1. HfMnSb2 [P-3m1, no. 164]: HSE06 (remark: doubtful: it includes the strain energy of another functional's geometry) enthalpy of formation -0.38 eV/atom
2. CdHg6Te8Zn [P1, no. 1]: PET-MAD-S 1.6+D3(BJ) (machine-learned potential) enthalpy of formation -0.28 eV/atom
3. IrN2 [P21/c]: rMS-RPBEl (remark: doubtful: it includes the strain energy of another functional's geometry) enthalpy of formation 0.68 eV/atom
4. CaMgTaN3 [P21/m]: BEEF-vdW (remark: doubtful: it includes the strain energy of another functional's geometry) enthalpy of formation -1.11 eV/atom
5. Ca2CuMg2 [R-3m, no. 166]: SevenNet-0 (machine-learned potential) enthalpy of formation -0.08 eV/atom
6. IrRhCo10Ni2 [Pm]: SevenNet-l3i5 (machine-learned potential) enthalpy of formation 0.03 eV/atom
7. TlCrVI6 [P312]: MACE-MPA-0 (machine-learned potential) enthalpy of formation -0.65 eV/atom
8. Cl2MnO2Sn2 [C2/m, no. 12], 2D slab, 1L nanosheet: HSE06 (remark: not the ground state; doubtful: it includes the strain energy of another functional's geometry) enthalpy of formation -1.40 eV/atom
9. Ce3La3MgSn [P-4m2, no. 115]: PBEsol enthalpy of formation -0.13 eV/atom
10. Sb3Se4 [R-3m, no. 166]: optB86b-vdW (remark: doubtful: it includes the strain energy of another functional's geometry) enthalpy of formation -0.19 eV/atom
11. In3Pd2Sr2 [C2/m, no. 12]: r2SCAN enthalpy of formation -0.68 eV/atom
12. AsCuGa3PTe2 [I2_12_12_1, no. 24]: LDA (remark: doubtful: it includes the strain energy of another functional's geometry) enthalpy of formation -0.22 eV/atom